First-principles data

| Formula | Case | Method | Remark | Result |
|---|---|---|---|---|
| adsorbed layer of chlorine atoms on the Si termination of C49-TiSi2(021) (lattice constants a < c < b) | in-plane cell area 1.36 nm² | RPBE//rev-vdW-DF2 | not checked against measurements; the surface itself rearranges; at best metastable in rev-vdW-DF2; lies above a mixture of thinner and denser layers in rev-vdW-DF2; may be far too high, as forms that rebuild the surface were set aside | mean energy of formation per adsorbate from Cl2(g) at 11.8 per nm² -1.29 eV |
| acetylacetonate (acac) adlayer on Al/Co-terminated CoAl(110) | 0.91 nm² cell, acac: acetylacetonate | rev-vdW-DF2 | not checked against measurements | E_f/adsorbate (mean) at 1.1 per nm², gas references CH4, H2O and H2 3.47 eV |
| an adlayer of SiF on Mo(321) | 1.11 nm² cell | r2SCAN+rVV10//rev-vdW-DF2 | - | E_f/adsorbate (mean) at 11.7 per nm², gas references HF, SiH4 and H2 -2.60 eV |
| an adlayer of NH2 on Si-terminated hexagonal MoSi2(10-11) | 1.07 nm² cell | rev-vdW-DF2 | not checked against measurements; the surface itself rearranges | mean energy of formation per adsorbate from NH3(g) and H2(g) at 7.5 per nm² -0.81 eV; mean energy of formation per adsorbate from NH3(g) and H2(g) at 9.4 per nm² -0.73 eV; mean energy of formation per adsorbate from NH3(g) and H2(g) at 11.2 per nm² -0.68 eV; mean energy of formation per adsorbate from NH3(g) and H2(g) at 12.2 per nm² -0.63 eV; mean energy of formation per adsorbate from NH3(g) and H2(g) at 13.1 per nm² -0.53 eV |